Simulation summary

HSE06 hybrid DFT predicts that the (101) surface of Co2Pt3Cu [P4/mmm] (7.8 Å film) has an E_vac − EF of 4.62 eV.
DFT (PBEsol) predicts that a (100)-oriented surface of CaAgCuSi2 [I-4m2] (slab thickness = 8.2 Å) has an E_vac − EF of 4.03 eV.
r2SCAN meta-GGA gives a (100)-oriented surface of Cs2RbNbOF5 [I4mm] (slab thickness = 9.9 Å) an E_vac − EF of 1.71 eV.
DFT (PBEsol) gives a (11-20)-oriented surface of ordered ScTe0.5Se0.5 [P63/mmc] (slab thickness = 9.7 Å) an E_vac − EF of 3.29 eV.
HSE12s gives a (001)-oriented surface of ZrMoGe [Pnma] (slab thickness = 12.4 Å) an E_vac − EF of 4.21 eV.
HSE06 hybrid DFT predicts that a (10-10)-cut slab of Sc3Pt2Ga3 (thickness: approx. 12 Å, indexing: ordered cell, substitution: Ir for outermost Pt) has an E_vac − EF of 3.33 eV.
DFT-LDA gives a (100)-oriented surface of MgY2Ga2 [P4/mbm] (slab thickness = 11.0 Å) an E_vac − EF of 3.40 eV.
DFT (PBEsol) predicts that a (110)-oriented surface of MgLaAgIn [F-43m] (slab thickness = 7.7 Å) has an E_vac − EF of 3.54 eV.
DFT-LDA predicts that the (10-10) surface of Mg2Tl [P-62m] (14.1 Å film) has an E_vac − EF of 4.01 eV.
HSE06 hybrid DFT predicts that a (110)-oriented surface of ScPdAuZn [F-43m] (slab thickness = 11.3 Å) has an E_vac − EF of 3.96 eV.
MS-PBEl predicts that a (101)-oriented surface of CaY2O2 [I4/mmm] (slab thickness = 11.3 Å) has an E_vac − EF of 2.33 eV.
DFT-LDA gives a (100)-oriented surface of V5Pd7 [C2/m] (slab thickness = 8.1 Å) an E_vac − EF of 4.58 eV.
HISS+SOC gives a (110)-cut slab of Sc3AuAl2 (thickness ≈ 10 Å, Ga substituted for the outermost Al) (remark: doubtful: this k-mesh is coarse for a metal) an E_vac − EF of 3.94 eV.
DFT (PBEsol) predicts that a (100)-oriented surface of Mg4Zr5 [I4/mmm] (slab thickness = 18.8 Å) has an E_vac − EF of 3.38 eV.
r2SCAN meta-GGA gives the (0001) surface of TiCo3 [P63/mmc] (14.4 Å film) (remark: doubtful) an E_vac − EF of 4.86 eV.
r2SCAN meta-GGA predicts that a (11-20)-oriented surface of Ti4C2AsP [P-6m2] (slab thickness = 4.7 Å) has an E_vac − EF of 4.08 eV.
HSE06 hybrid DFT predicts that a (110)-oriented surface of Hf2PdAu3 [P4mm] (slab thickness = 9.9 Å) has an E_vac − EF of 4.61 eV.
r2SCAN meta-GGA predicts that the (110) surface of Mg3Rh2Cu [P4/mmm] (8.9 Å film) has an E_vac − EF of 4.19 eV.
BEEF-vdW gives the (10-10) surface of Sr2Zn6Ga3 [P-62m] (6.7 Å film) an E_vac − EF of 3.57 eV.
DFT (PBEsol) predicts that a (101)-oriented surface of SrRu2Ge2 [I4/mmm] (slab thickness = 7.9 Å) has an E_vac − EF of 4.53 eV.
r2SCAN+SOC gives a (101)-oriented surface of Pt3Ag2 [I4/mmm] (slab thickness = 8.3 Å) an E_vac − EF of 4.82 eV.
WC predicts that a (010)-cut slab of ScHfAu4 (~9 Å slab cut parallel to the {100} planes of the tetragonal parent structure) has an E_vac − EF of 3.67 eV.
HSE06 hybrid DFT predicts that a (010)-oriented surface of ordered Zr0.5Ti0.5Si2 [P-1] (slab thickness = 10.0 Å) has an E_vac − EF of 3.84 eV.
r2SCAN meta-GGA predicts that a (110)-oriented surface of Sc3Zn2Ga [P4/mmm] (slab thickness = 4.7 Å) has an E_vac − EF of 3.80 eV.